Calculated properties

Q: What does ωB97X-D3(BJ) give for gaseous CoCp(PMe3)⁺ (quartet, cation of: (cyclopentadienyl)(trimethylphosphine)cobalt)?
A: The minimum Co–C distance between central atom and ligand is 2.136 Å, the largest Co–C separation between centre and ligand is 2.256 Å, the distance between Co and P is 2.318 Å and the ∠Cp–Co–P is 143 °.